Computed values

crystalline InF₃ in R-3c, etch reaction InF3(s) + Hacac(g) → InF2(acac)(g) + HF(g) by ωB97M-V//r2SCAN+rVV10 (remark: only r2SCAN+rVV10 has a lab check's verdict) -> overall reaction energy per atom removed 2.51 eV
(100) surface of LiF, reaction Li* + F* + H2(g) → Li vacancy + LiH(g) + HF(g) at a top Li atom (originally bonded to 5 F), 1.18 nm^2 surface supercell by r2SCAN+rVV10 (remark: this method missed its lab check on which materials etch) -> overall reaction energy per atom removed 6.30 eV